Relaxed structures from a DFT study of S on P's site at the P core of the Lomer edge dislocation in GaP (F-43m)

They can include metastable forms and reference structures, such as a clean host or a free molecule. Learned potentials proposed many of the starting structures, and made any amorphous part.

The defect in the dipole's cell (Ga280P279S, charge +1), relaxed in r2SCAN:
560
Lattice="19.1433 -19.3605 -1.9294 19.1434 19.3605 1.9258 0 0 15.4207" pbc="T T T"
Ga 19.216 -17.24 -0.059
P 17.372 -15.875 0.012
P 21.22 -15.903 -0.003
Ga 19.658 -11.764 -0.005
Ga 23.496 -11.799 -0.004
Ga 15.909 -11.666 -0.002
Ga 12.146 -11.505 -0.001
P 25.494 -10.456 -0.003
P 21.595 -10.386 -0.003
P 10.208 -10.254 -0.001
P 14.078 -10.26 -0.001
P 17.821 -10.335 -0.002
Ga 8.297 -6.413 0
Ga 12.12 -6.413 -0.001
Ga 15.871 -6.308 -0.001
Ga 19.591 -6.22 -0.002
Ga 23.446 -6.209 -0.003
Ga 27.371 -6.131 -0.004
Ga 31.309 -6.138 -0.007
P 10.208 -5.159 -0.001
P 6.461 -5.02 0
P 13.956 -5.023 -0.001
P 17.657 -4.84 -0.002
P 21.467 -4.827 -0.002
P 25.351 -4.772 -0.003
P 33.337 -4.786 -0.015
P 29.343 -4.661 -0.005
Ga 9.003 -1.189 -0.002
Ga 11.424 -1.19 -0.001
Ga 5.339 -0.789 -0.003
Ga 15.093 -0.791 -0.002
Ga 1.491 -0.709 -0.01
Ga 18.946 -0.715 -0.002
Ga 22.829 -0.67 -0.002
Ga 35.866 -0.658 -0.015
Ga 26.777 -0.576 -0.004
Ga 31.906 -0.579 -0.007
S 18.826 -18.595 1.926
Ga 17.59 -14.491 1.926
Ga 21.409 -14.529 1.925
P 23.416 -13.195 1.925
P 19.548 -13.133 1.926
P 15.836 -12.993 1.926
Ga 10.208 -8.962 1.927
Ga 14.069 -8.966 1.926
Ga 17.823 -8.993 1.926
Ga 21.597 -8.995 1.925
Ga 25.481 -9.025 1.925
P 8.273 -7.703 1.927
P 12.142 -7.703 1.926
P 15.947 -7.624 1.926
P 19.689 -7.59 1.926
P 23.529 -7.613 1.925
P 27.414 -7.567 1.924
Ga 10.208 -3.88 1.927
Ga 6.58 -3.715 1.927
Ga 13.839 -3.715 1.927
Ga 17.465 -3.483 1.926
Ga 21.282 -3.452 1.925
Ga 25.215 -3.375 1.925
Ga 33.434 -3.409 1.914
Ga 29.326 -3.234 1.923
P 8.452 -2.425 1.926
P 11.964 -2.428 1.927
P 4.921 -2.122 1.927
P 15.497 -2.128 1.926
P 19.284 -2.065 1.926
P 35.536 -2.079 1.88
P 23.142 -2.033 1.925
P 27.145 -1.929 1.924
P 31.533 -1.936 1.919
Ga 7.873 1.832 1.926
Ga 12.562 1.829 1.926
Ga 3.913 2.017 1.917
Ga 16.532 2.012 1.926
Ga 20.39 2.058 1.925
Ga 24.175 2.118 1.925
Ga 34.532 2.118 1.908
Ga 27.7 2.577 1.923
Ga 31.002 2.575 1.921
P 10.21 2.984 1.927
P 6.002 3.333 1.926
P 14.428 3.33 1.926
P 18.376 3.44 1.926
P 22.194 3.492 1.926
P 25.758 3.772 1.925
P 32.949 3.769 1.926
P 29.353 4.121 1.925
Ga 8.269 7.415 1.926
Ga 12.147 7.412 1.926
Ga 16.067 7.553 1.926
Ga 19.905 7.587 1.926
Ga 23.651 7.691 1.925
Ga 27.412 7.856 1.925
P 10.207 8.879 1.926
P 14.067 8.901 1.926
P 17.967 8.971 1.926
P 21.739 9.025 1.925
P 25.48 9.102 1.926
Ga 16.109 13.147 1.927
Ga 19.971 13.138 1.926
Ga 23.686 13.059 1.93
P 18.093 14.534 1.924
P 21.897 14.534 1.932
P 17.373 -15.875 3.839
Ga 19.217 -17.24 3.91
P 21.22 -15.903 3.853
Ga 19.658 -11.764 3.856
Ga 23.496 -11.799 3.855
Ga 15.909 -11.666 3.854
Ga 12.146 -11.505 3.854
P 25.493 -10.456 3.853
P 21.595 -10.386 3.853
P 10.208 -10.254 3.854
P 14.078 -10.26 3.854
P 17.821 -10.335 3.854
Ga 8.297 -6.413 3.854
Ga 12.12 -6.413 3.854
Ga 15.871 -6.309 3.854
Ga 19.59 -6.22 3.853
Ga 23.445 -6.209 3.853
Ga 27.369 -6.132 3.853
Ga 31.306 -6.14 3.852
P 10.208 -5.159 3.854
P 6.46 -5.021 3.854
P 13.955 -5.023 3.854
P 17.657 -4.84 3.853
P 21.467 -4.827 3.853
P 25.35 -4.772 3.853
P 33.334 -4.786 3.852
P 29.341 -4.662 3.852
Ga 8.999 -1.189 3.854
Ga 11.421 -1.188 3.854
Ga 5.336 -0.792 3.855
Ga 15.093 -0.791 3.854
Ga 35.608 -0.844 3.852
Ga 1.518 -0.707 3.855
Ga 18.946 -0.714 3.853
Ga 22.829 -0.67 3.853
Ga 26.776 -0.577 3.853
Ga 31.869 -0.591 3.852
P 7.429 0.518 3.855
P 12.992 0.515 3.854
P 3.532 0.682 3.855
P 16.897 0.666 3.853
P 20.771 0.713 3.853
P 24.656 0.784 3.853
P 34.019 0.809 3.851
P 28.225 1.295 3.852
P 30.464 1.299 3.852
Ga 10.21 4.449 3.854
Ga 6.159 4.717 3.854
Ga 14.266 4.712 3.854
Ga 18.164 4.806 3.853
Ga 21.977 4.852 3.853
Ga 25.659 5.094 3.853
Ga 33.043 5.095 3.852
Ga 29.351 5.369 3.852
P 8.251 5.97 3.854
P 12.169 5.968 3.854
P 16.154 6.158 3.854
P 20.017 6.221 3.853
P 23.722 6.367 3.853
P 27.418 6.573 3.853
P 31.285 6.572 3.852
Ga 10.202 10.321 3.853
Ga 14.071 10.33 3.853
Ga 17.962 10.358 3.854
Ga 21.737 10.363 3.853
Ga 25.49 10.396 3.853
P 16.027 11.744 3.853
P 23.61 11.74 3.854
P 12.136 11.791 3.852
P 19.869 11.77 3.853
Ga 18.282 15.892 3.858
Ga 22.093 15.892 3.861
P 20.262 17.323 3.858
P 18.801 -18.65 5.772
Ga 17.591 -14.507 5.782
Ga 21.407 -14.538 5.794
P 23.414 -13.197 5.782
P 19.547 -13.138 5.78
P 15.841 -13 5.777
Ga 10.208 -8.962 5.782
Ga 14.069 -8.966 5.782
Ga 17.823 -8.994 5.782
Ga 21.597 -8.996 5.782
Ga 25.481 -9.025 5.781
P 8.273 -7.703 5.782
P 12.142 -7.704 5.782
P 15.947 -7.625 5.781
P 19.689 -7.59 5.781
P 23.529 -7.613 5.781
P 27.414 -7.567 5.781
Ga 10.208 -3.88 5.782
Ga 6.58 -3.715 5.782
Ga 13.839 -3.715 5.782
Ga 17.465 -3.483 5.781
Ga 21.282 -3.452 5.781
Ga 25.215 -3.375 5.78
Ga 33.434 -3.408 5.79
Ga 29.326 -3.234 5.782
P 8.452 -2.425 5.782
P 11.964 -2.428 5.782
P 4.921 -2.122 5.783
P 15.497 -2.128 5.781
P 19.284 -2.065 5.781
P 35.536 -2.079 5.824
P 23.141 -2.033 5.781
P 27.145 -1.929 5.781
P 31.533 -1.935 5.785
Ga 7.873 1.832 5.784
Ga 12.562 1.83 5.782
Ga 3.913 2.017 5.793
Ga 16.532 2.012 5.781
Ga 20.39 2.058 5.781
Ga 24.175 2.118 5.781
Ga 34.532 2.118 5.795
Ga 27.7 2.577 5.781
Ga 31.002 2.575 5.784
P 10.21 2.984 5.782
P 6.002 3.333 5.783
P 14.428 3.33 5.782
P 18.376 3.44 5.781
P 22.194 3.492 5.781
P 25.758 3.772 5.78
P 32.949 3.768 5.778
P 29.354 4.121 5.78
Ga 8.269 7.415 5.783
Ga 12.146 7.412 5.782
Ga 16.067 7.552 5.782
Ga 19.905 7.587 5.781
Ga 23.651 7.691 5.78
Ga 27.412 7.856 5.78
P 10.207 8.879 5.782
P 14.066 8.901 5.782
P 17.966 8.971 5.781
P 21.739 9.025 5.781
P 25.48 9.102 5.78
Ga 16.103 13.141 5.782
Ga 19.971 13.134 5.781
Ga 23.688 13.055 5.78
P 18.088 14.526 5.781
P 21.898 14.527 5.781
Ga 19.179 -17.291 7.711
P 17.369 -15.869 7.708
P 21.193 -15.918 7.709
Ga 19.657 -11.768 7.71
Ga 23.495 -11.801 7.71
Ga 15.911 -11.672 7.707
Ga 12.146 -11.506 7.709
P 25.493 -10.457 7.709
P 21.594 -10.388 7.708
P 10.208 -10.254 7.709
P 14.08 -10.264 7.707
P 17.821 -10.337 7.708
Ga 8.297 -6.413 7.709
Ga 12.121 -6.414 7.71
Ga 15.871 -6.309 7.709
Ga 19.591 -6.221 7.709
Ga 23.446 -6.209 7.708
Ga 27.371 -6.131 7.709
Ga 31.309 -6.138 7.712
P 10.208 -5.159 7.71
P 6.461 -5.021 7.709
P 13.956 -5.023 7.709
P 17.657 -4.84 7.709
P 21.467 -4.827 7.708
P 25.351 -4.772 7.708
P 33.337 -4.785 7.72
P 29.344 -4.661 7.71
Ga 9.003 -1.189 7.71
Ga 11.423 -1.19 7.71
Ga 5.339 -0.789 7.713
Ga 15.093 -0.791 7.709
Ga 1.49 -0.709 7.72
Ga 18.946 -0.714 7.709
Ga 22.829 -0.67 7.708
Ga 35.866 -0.658 7.718
Ga 26.777 -0.576 7.709
Ga 31.907 -0.579 7.711
P 7.433 0.518 7.711
P 12.992 0.515 7.71
P 3.532 0.669 7.714
P 16.897 0.666 7.709
P 20.771 0.713 7.708
P 24.656 0.785 7.709
P 34.041 0.786 7.711
P 28.229 1.293 7.708
P 30.47 1.295 7.709
Ga 10.21 4.449 7.71
Ga 6.158 4.717 7.713
Ga 14.266 4.712 7.709
Ga 18.164 4.806 7.709
Ga 21.977 4.852 7.709
Ga 25.659 5.094 7.708
Ga 33.043 5.093 7.708
Ga 29.35 5.369 7.708
P 8.25 5.97 7.71
P 12.169 5.968 7.71
P 16.154 6.158 7.709
P 20.017 6.221 7.709
P 23.722 6.367 7.708
P 27.418 6.573 7.708
P 31.285 6.571 7.706
Ga 10.202 10.321 7.71
Ga 14.071 10.33 7.71
Ga 17.962 10.358 7.709
Ga 21.737 10.363 7.708
Ga 25.49 10.396 7.708
P 16.027 11.744 7.71
P 23.61 11.74 7.707
P 12.136 11.791 7.711
P 19.869 11.77 7.709
Ga 18.282 15.892 7.704
Ga 22.093 15.892 7.701
P 20.262 17.323 7.704
P 18.796 -18.646 9.636
Ga 17.587 -14.503 9.636
Ga 21.402 -14.546 9.636
P 23.41 -13.201 9.636
P 19.546 -13.139 9.636
P 15.838 -12.996 9.637
Ga 10.209 -8.963 9.637
Ga 14.07 -8.97 9.636
Ga 17.823 -8.996 9.636
Ga 21.597 -8.997 9.636
Ga 25.482 -9.025 9.636
P 8.274 -7.703 9.637
P 12.144 -7.706 9.636
P 15.947 -7.626 9.636
P 19.689 -7.591 9.636
P 23.529 -7.613 9.636
P 27.415 -7.566 9.636
Ga 10.21 -3.88 9.637
Ga 6.583 -3.715 9.638
Ga 13.84 -3.715 9.637
Ga 17.466 -3.483 9.636
Ga 21.283 -3.452 9.636
Ga 25.218 -3.374 9.636
Ga 33.474 -3.372 9.637
Ga 29.338 -3.227 9.636
P 8.455 -2.426 9.637
P 11.966 -2.428 9.637
P 4.925 -2.125 9.638
P 15.498 -2.128 9.636
P 19.285 -2.065 9.636
P 23.143 -2.033 9.636
P 35.563 -2.032 9.636
P 27.148 -1.929 9.636
P 31.546 -1.93 9.637
Ga 7.87 1.834 9.638
Ga 12.561 1.83 9.637
Ga 3.899 2.018 9.642
Ga 16.532 2.012 9.636
Ga 20.39 2.058 9.636
Ga 24.174 2.119 9.636
Ga 34.528 2.124 9.639
Ga 27.7 2.575 9.636
Ga 31 2.577 9.637
P 10.209 2.984 9.637
P 5.997 3.331 9.638
P 14.428 3.33 9.637
P 18.376 3.44 9.636
P 22.194 3.492 9.636
P 25.758 3.771 9.636
P 32.944 3.772 9.635
P 29.35 4.122 9.635
Ga 8.269 7.415 9.638
Ga 12.147 7.412 9.638
Ga 16.067 7.553 9.637
Ga 19.904 7.588 9.636
Ga 23.651 7.691 9.636
Ga 27.412 7.856 9.635
P 10.207 8.879 9.638
P 14.067 8.902 9.638
P 17.967 8.972 9.637
P 21.739 9.025 9.636
P 25.48 9.102 9.635
Ga 16.109 13.147 9.636
Ga 19.971 13.138 9.636
Ga 23.686 13.059 9.631
P 18.093 14.534 9.638
P 21.897 14.534 9.63
Ga 19.179 -17.29 11.561
P 17.369 -15.869 11.564
P 21.193 -15.918 11.562
Ga 19.657 -11.768 11.562
Ga 23.495 -11.801 11.561
Ga 15.911 -11.672 11.566
Ga 12.146 -11.505 11.565
P 25.493 -10.457 11.563
P 21.594 -10.388 11.563
P 10.208 -10.254 11.565
P 14.08 -10.263 11.566
P 17.821 -10.337 11.565
Ga 8.298 -6.413 11.565
Ga 12.122 -6.414 11.564
Ga 15.872 -6.309 11.564
Ga 19.591 -6.221 11.563
Ga 23.447 -6.209 11.563
Ga 27.374 -6.129 11.563
Ga 31.318 -6.128 11.563
P 10.21 -5.16 11.564
P 6.462 -5.022 11.565
P 13.956 -5.024 11.564
P 17.658 -4.84 11.563
P 21.468 -4.827 11.563
P 25.353 -4.772 11.563
P 33.347 -4.771 11.563
P 29.347 -4.659 11.563
Ga 9.003 -1.188 11.564
Ga 11.424 -1.189 11.565
Ga 5.336 -0.788 11.565
Ga 15.093 -0.791 11.564
Ga 1.481 -0.708 11.565
Ga 18.946 -0.714 11.564
Ga 22.829 -0.67 11.563
Ga 35.875 -0.665 11.562
Ga 26.778 -0.575 11.563
Ga 31.916 -0.574 11.562
P 7.433 0.518 11.565
P 12.992 0.515 11.564
P 3.529 0.668 11.566
P 16.897 0.666 11.564
P 20.771 0.713 11.564
P 24.656 0.785 11.564
P 34.047 0.785 11.562
P 28.23 1.293 11.563
P 30.47 1.295 11.563
Ga 10.21 4.45 11.565
Ga 6.156 4.717 11.565
Ga 14.266 4.713 11.565
Ga 18.164 4.807 11.564
Ga 21.976 4.853 11.564
Ga 25.659 5.094 11.563
Ga 33.042 5.096 11.562
Ga 29.349 5.37 11.563
P 8.249 5.969 11.565
P 12.169 5.968 11.565
P 16.154 6.158 11.564
P 20.017 6.221 11.564
P 23.722 6.367 11.563
P 27.417 6.574 11.563
P 31.283 6.573 11.563
Ga 10.203 10.322 11.566
Ga 14.074 10.332 11.565
Ga 17.963 10.361 11.564
Ga 21.737 10.365 11.563
Ga 25.489 10.397 11.562
P 16.029 11.747 11.565
P 23.609 11.743 11.56
P 12.138 11.792 11.568
P 19.87 11.772 11.564
Ga 18.28 15.91 11.565
Ga 22.101 15.881 11.564
P 20.279 17.3 11.565
P 18.801 -18.65 13.5
Ga 17.591 -14.507 13.489
Ga 21.407 -14.538 13.477
P 23.414 -13.197 13.489
P 19.547 -13.138 13.492
P 15.84 -13 13.496
Ga 10.208 -8.962 13.493
Ga 14.069 -8.966 13.491
Ga 17.823 -8.994 13.491
Ga 21.597 -8.996 13.489
Ga 25.482 -9.025 13.489
P 8.273 -7.702 13.493
P 12.142 -7.704 13.492
P 15.947 -7.625 13.492
P 19.69 -7.59 13.491
P 23.53 -7.613 13.49
P 27.415 -7.566 13.489
Ga 10.211 -3.88 13.492
Ga 6.583 -3.715 13.492
Ga 13.84 -3.716 13.492
Ga 17.466 -3.483 13.491
Ga 21.283 -3.452 13.491
Ga 25.218 -3.374 13.49
Ga 33.474 -3.372 13.488
Ga 29.338 -3.228 13.489
P 8.455 -2.426 13.491
P 11.966 -2.428 13.492
P 4.925 -2.125 13.492
P 15.498 -2.128 13.491
P 19.285 -2.065 13.491
P 23.143 -2.033 13.491
P 35.562 -2.032 13.489
P 27.148 -1.929 13.49
P 31.546 -1.93 13.488
Ga 7.87 1.834 13.491
Ga 12.561 1.83 13.492
Ga 3.899 2.018 13.489
Ga 16.532 2.012 13.491
Ga 20.39 2.059 13.491
Ga 24.174 2.119 13.491
Ga 34.528 2.123 13.485
Ga 27.7 2.575 13.49
Ga 31 2.577 13.489
P 10.209 2.984 13.492
P 5.997 3.331 13.491
P 14.428 3.33 13.492
P 18.376 3.44 13.492
P 22.194 3.492 13.491
P 25.758 3.771 13.491
P 32.944 3.772 13.49
P 29.35 4.122 13.49
Ga 8.269 7.414 13.492
Ga 12.147 7.413 13.492
Ga 16.068 7.554 13.492
Ga 19.905 7.588 13.491
Ga 23.651 7.692 13.491
Ga 27.411 7.858 13.491
P 10.207 8.878 13.492
P 14.068 8.902 13.492
P 17.967 8.972 13.492
P 21.739 9.026 13.491
P 25.479 9.105 13.491
Ga 19.97 13.14 13.492
Ga 23.69 13.053 13.491
Ga 16.111 13.151 13.492
P 18.093 14.536 13.492
P 21.903 14.525 13.491
P 7.433 0.518 15.419
P 12.992 0.515 15.419
P 3.532 0.669 15.417
P 16.897 0.666 15.419
P 20.771 0.713 15.419
P 24.656 0.785 15.418
P 34.041 0.786 15.412
P 28.229 1.293 15.418
P 30.47 1.295 15.416
Ga 10.21 4.45 15.419
Ga 6.158 4.716 15.417
Ga 14.266 4.712 15.419
Ga 18.164 4.807 15.419
Ga 21.977 4.852 15.419
Ga 25.659 5.094 15.418
Ga 33.043 5.093 15.417
Ga 29.35 5.369 15.417
P 8.25 5.969 15.42
P 12.169 5.968 15.42
P 16.154 6.158 15.419
P 20.017 6.221 15.419
P 23.722 6.367 15.418
P 27.417 6.574 15.418
P 31.285 6.571 15.419
Ga 10.203 10.322 15.418
Ga 14.074 10.332 15.419
Ga 17.963 10.361 15.42
Ga 21.737 10.365 15.419
Ga 25.489 10.398 15.42
P 16.029 11.747 15.419
P 23.609 11.743 15.422
P 12.138 11.792 15.416
P 19.87 11.772 15.419
Ga 18.28 15.91 15.418
Ga 22.101 15.881 15.419
P 20.279 17.3 15.417
